DFT results

compound & space group & case & theory & remark & result \\
\hline
rhombohedral Ti$_{2}$W$_{2}$C$_{3}$ & R$\bar{3}$m, rhombohedral & (01$\bar{1}$5) surface plane & r2SCAN & - & work function 3.96 eV \\
tetragonal Sc$_{2}$FeRh$_{5}$B$_{2}$ & P4/mbm, tetragonal & - & r2SCAN & - & theoretical band gap 0.00 eV \\
Y3RuSb6 & Pmmn & - & r2SCAN+rVV10 & - & density 7.00 g/cm³; energy above competing phases 142 meV/atom; cohesive energy 4.44 eV/atom; states at Fermi level 0.45 per eV per atom \\
monoclinic V$_{2}$BeP & P2$_{1}$/m, monoclinic & - & r2SCAN & - & density 5.20 g/cm³; energy above competing phases 35 meV/atom; states at Fermi level 0.59 per eV per atom \\
monoclinic SrGa$_{2}$GeSiO$_{8}$ & P2$_{1}$/c, monoclinic & - & r2SCAN & - & volume 14.3 Å³/atom \\
Cu7MgRh6O14 & P-1 & - & r2SCAN & the magnetic order is undecided & magnetic moment 0.00 μB/atom \\
tetragonal Cs$_{2}$PbCdO$_{4}$ & I$\bar{4}$, tetragonal & - & r2SCAN & - & density 6.17 g/cm³; energy above competing phases 49 meV/atom; cohesive energy 3.34 eV/atom \\
rock-salt CoO & Fm-3m & double counting: following, kelvin: 600 & PBEsol+DMFT at 600 K, paramagnetic & - & gap of the paramagnet by DMFT 3.2 eV; paramagnet's largest lasting local moment along one axis by DMFT 2.90 μB; largest instantaneous local moment along one axis by DMFT 2.89 μB \\
monoclinic ReBr$_{2}$Cl$_{2}$ & P2/m, monoclinic & - & HSE06+D3 & - & formation energy -0.51 eV/atom \\
monoclinic SrLaYBiSe$_{6}$ & P2$_{1}$/c, monoclinic & - & r2SCAN & - & density 5.96 g/cm³; cohesive energy 4.45 eV/atom \\
orthorhombic ZrMnB$_{4}$ & Pbam, orthorhombic & double counting: fixed, bands: r2scan, kelvin: 600 & r2SCAN+DMFT at 600 K with a fixed double counting, paramagnetic & - & paramagnet's gap by DMFT 0.0 eV; mass enhancement by DMFT 1.28; electronic heat capacity coefficient γ by DMFT, per formula unit 4.8 mJ/(mol K²); lasting local moment by DMFT 0.29 μB; largest instantaneous local moment along one axis by DMFT 1.83 μB \\
rhombohedral Ca$_{4}$N$_{2}$ClF & R$\bar{3}$m, rhombohedral & - & TASK & - & theoretical excess of the least direct gap over the band gap in TASK 0.00 eV \\
trigonal Tl$_{2}$O & P$\bar{3}$m1, trigonal & - & r2SCAN+rVV10 & - & bulk modulus 29 GPa \\
InGa3N4 & Pmc21 & - & r2SCAN & - & density 6.41 g/cm³; energy above competing phases 28 meV/atom; cohesive energy 4.25 eV/atom \\
orthorhombic FeNiSbAs & Pmn2$_{1}$, orthorhombic & - & r2SCAN & - & magnetic moment 0.44 μB/atom \\
tetragonal Fe$_{2}$HfSe$_{4}$ & P4$_{1}$22, tetragonal & - & r2SCAN+rVV10 & - & largest atomic moment 3.36 μB; magnetisation 0.00 T; lead of parallel spins over the best other order -107 meV per magnetic atom \\